1. β-ZrF$_{4}$(100) carrying one extra ZrF$_{4}$ formula unit, ligand transfer F* + TiCl4 → Cl* + TiFCl3, which hands Cl to the added Zr atom (originally bonded to 6 F; already with 1 Cl in place of as many F), A = 1.54 nm² per surface cell: r2SCAN+rVV10 (remark: the saddle may be that of another motion) ΔZPE of activation from the adsorbed state -0.01 eV, change in zero-point energy from the separated reactants to the transition state 0.03 eV
2. amorphous Ga-Zn oxide (Ga:Zn = 1:2), O atom (bonded to 2 Ga and 2 Zn; 2.93 Å from the defect) at interstitial H (charge -1; as a hydroxyl; nearest metals Ga at 2.5 Å, Zn at 2.6 Å, Ga at 2.7 Å, Zn at 2.7 Å and Zn at 2.7 Å): r2SCAN (remark: such values missed their lab check; a learned potential made the glass; metals trap two of the electrons, and in HSE06 such forms are almost never as stable as charge +1) ¹⁷O quadrupolar coupling constant C_Q 4.50 MHz, η$_{Q}$ 0.63
3. Ge(100)-(2×1) surface with one SH and one H per dimer (all SH on the same side of the dimer row), etch step (*Ge)2(*GeH)Ge(SH) + HCl(g) → (*Ge)2(*GeH)GeCl + H2S(g) (HCl replacing SH), Ge centre, initial d(Ge–S) = 2.27 Å, d(Ge–Ge) = 2.45, 2.46, 2.51 Å, breaking the bond initially 2.27 Å long, 1.28 nm² cell: HSE06-D3(BJ)//r2SCAN+rVV10 with a ωB97M-V cluster correction (remark: r2SCAN+rVV10 missed its lab check on barriers) activation barrier relative to the adsorbed reactants 0.87 eV, transition-state energy relative to the separated reactants 0.56 eV, reverse barrier from the adsorbed products 0.98 eV
4. Si0.5Ge0.5(100)-(2×1), with one Cl on each dimer atom, C atom (in C2H5; bonded to 2 H and C, and to Si of the surface) of reacted AlEt3 (split into C4H10AlCl (with Cl from the slab, with no bond to the surface) and C2H5 (on Si)), coverage 0.82 per nm²: HSE06 ΔSCF on r2SCAN+rVV10 geometries (remark: not checked against measurements; one random arrangement of the alloy; other products may be lower) C 1s binding energy minus that of C with bonds to 2 H, C and Al in triethylaluminium vapour -0.04 eV